{"formula": "tetragonal AgAl3", "sg": "P4/mmm, #123", "xc": "DFT (LDA)", "remark": "doubtful", "⟨v_F⟩ [10⁵ m/s]": 9.710}